DFT results

PET-OMat-S (machine-learned potential) predicts that ZrSi2CGe2 (space group P3m1) has a lowest Γ-point phonon frequency excluding acoustic modes (imaginary reported as negative) of -27.48 1/cm.
SevenNet-l3i5 (machine-learned potential) gives Sr2PbTiO6 (space group Amm2) a lowest Γ-point phonon frequency excluding acoustic modes (imaginary reported as negative) of 56.73 1/cm.
optB88-vdW gives CdZnO2 (space group P-4m2) a lowest Γ-point phonon frequency excluding acoustic modes (imaginary reported as negative) of 103.1 1/cm.
PET-OMat-S (machine-learned potential) predicts that Ba$_2$Zr$_2$Pt$_3$O$_8$ (space group I4/mmm, #139) has a lowest Γ-point phonon frequency excluding acoustic modes (imaginary reported as negative) of -295.2 1/cm.
PBEsol predicts that half-Heusler TiCoSb has a lowest Γ-point phonon frequency excluding acoustic modes (imaginary reported as negative) of 238.3 1/cm, an average high-frequency dielectric constant of 19.84, a long-wavelength index of refraction (isotropic average) of 4.454 and a birefringence n$_∥$ − n$_⊥$ relative to the optic axis of 0.000.
PET-MAD-S 1.6+D3(BJ) (machine-learned potential) predicts that HfZrBr$_8$ (space group P2, #3) has a lowest Γ-point phonon frequency excluding acoustic modes (imaginary reported as negative) of 34.52 1/cm.
PBEsol predicts that ThTc$_2$Si$_2$ (space group I4/mmm, #139) (+1.6% biaxial strain in (001), no Poisson relaxation) has a lowest Γ-point phonon frequency excluding acoustic modes (imaginary reported as negative) of 80.99 1/cm.
SevenNet-0 (machine-learned potential) predicts that Sr$_3$BaHF$_7$ (space group Amm2, #38) has a lowest Γ-point phonon frequency excluding acoustic modes (imaginary reported as negative) of 66.48 1/cm.
PET-OMAD-S (machine-learned potential) predicts that SnZrN$_2$ (space group Ima2, #46) has a lowest Γ-point phonon frequency excluding acoustic modes (imaginary reported as negative) of 68.11 1/cm.
LDA predicts that CuZn$_2$InSe$_4$ (space group I$\bar{4}$2m, #121) (at p = 2 GPa) has a lowest Γ-point phonon frequency excluding acoustic modes (imaginary reported as negative) of 60.07 1/cm.
MACE-MPA-0+D3(BJ) (machine-learned potential) predicts that Ga$_2$Al$_2$GeO$_8$ (space group C2/m, #12) has a lowest Γ-point phonon frequency excluding acoustic modes (imaginary reported as negative) of 144.1 1/cm.
PET-OMat-S (machine-learned potential) predicts that Hf$_3$WFe$_8$ (space group P3m1, #156) has a lowest Γ-point phonon frequency excluding acoustic modes (imaginary reported as negative) of 59.85 1/cm.